1. CuV2Se4 in C2/m: DFT (r2SCAN) volume 18 Å³ per atom
2. BaSrAg2P2 in #164: DFT-LDA lowest optical phonon at the zone centre (negative if imaginary) 84.19 cm⁻¹